LaYPo$_2$ (#123) | PBEsol (remark: doubtful: the cell and its end members may not have kept one structure) | enthalpy of mixing ΔH$_{mix}$ from the Fm$\bar{3}$m end members LaPo and YPo: 25.28 meV atom⁻¹